Computed values

SnMo3Se8 [Imm2] by PBE+D3(BJ) -> mass density 6.775 g/cc, mean NN distance 2.554 angstrom, lattice parameter a 3.344 angstrom, unit cell dimension b 25.03 angstrom, unit cell dimension c 6.081 angstrom, ⟨dNN⟩ (Sn site, 6-fold coordination) 2.706 angstrom
Co3AgCuIn [P3m1] by DFT-PBEsol -> mass density 9.805 g/cc, mean NN distance 2.517 angstrom, lattice parameter a 4.183 angstrom, unit cell dimension c 5.175 angstrom, avg. 1NN shell distance (Co site) 2.696 angstrom
KVAs [P4/nmm, #129] by DFT-PBEsol -> mass density 3.406 g/cc, mean NN distance 2.729 angstrom, lattice parameter a 3.845 angstrom, unit cell dimension c 10.88 angstrom, ⟨dNN⟩ (V site, 4-fold coordination) 2.486 angstrom
Ni3Zn [Pm-3m] by DFT-PBEsol -> mass density 9.206 g/cc, mean NN distance 2.488 angstrom, lattice parameter a 3.518 angstrom, ⟨dNN⟩ (Zn site, 12-fold coordination) 2.488 angstrom
normal spinel Mg2TiO4 by DFT-PBE -> mass density 3.527 g/cc, mean NN distance 1.925 angstrom, lattice parameter a 8.455 angstrom, ⟨dNN⟩ (Ti site, 4-fold coordination) 1.854 angstrom [measured: density = 3.52 g/cm³ (single crystal, synthetic octahedral crystals, specific gravity), a = 8.444 Å (qandilite, powder, 298 K, average of database entries)]
BeZnSeTe [R3m, #160] by DFT-PBE -> mass density 5.037 g/cc, mean NN distance 2.353 angstrom, lattice parameter a 4.036 angstrom, unit cell dimension c 19.70 angstrom, ⟨dNN⟩ (Be site, 4-fold coordination) 2.409 angstrom
NaBiTi2O6 [C2/m, #12] by DFT (r2SCAN) -> mass density 4.603 g/cc, mean NN distance 1.940 angstrom, lattice parameter a 10.79 angstrom, unit cell dimension b 5.424 angstrom, unit cell dimension c 5.624 angstrom, lattice parameter β (conventional cell) 111.8 deg [measured: Na0.5Bi0.5TiO3 (alloy, rhombohedral perovskite, R3c): density = 6.01 g/cm³ (ceramic, X-ray density, powder XRD Rietveld)]
BiAlO3 [I4/mcm, #140] by DFT-PBEsol -> mass density 8.835 g/cc, mean NN distance 2.011 angstrom, lattice parameter a 5.293 angstrom, unit cell dimension c 7.620 angstrom, ⟨dNN⟩ (Bi site, 4-fold coordination) 2.444 angstrom [measured: BiAlO3 (perovskite, R3c): density = 8.201 g/cm³ (from unit-cell volume)]
Au2BiAlO4 [P-3m1, #164] by DFT (r2SCAN) -> mass density 10.31 g/cc, mean NN distance 2.068 angstrom, lattice parameter a 3.159 angstrom, unit cell dimension c 12.94 angstrom, ⟨dNN⟩ (Al site, 6-fold coordination) 2.021 angstrom
Bi4PO4Br [C2/m, #12] by DFT-PBEsol -> mass density 9.037 g/cc, mean NN distance 2.401 angstrom, lattice parameter a 12.50 angstrom, unit cell dimension b 3.834 angstrom, unit cell dimension c 8.008 angstrom, lattice parameter β (conventional cell) 104.6 deg
In4AsN3 [P-43m, #215] by DFT-PBE -> mass density 6.304 g/cc, mean NN distance 2.283 angstrom, lattice parameter a 5.334 angstrom, ⟨dNN⟩ (N site, 4-fold coordination) 2.249 angstrom
Hf3Se2Te4 [P3m1, #156] by PBE+D3(BJ) -> mass density 8.176 g/cc, mean NN distance 2.779 angstrom, lattice parameter a 3.816 angstrom, unit cell dimension c 19.39 angstrom, ⟨dNN⟩ (Hf site, 6-fold coordination) 2.803 angstrom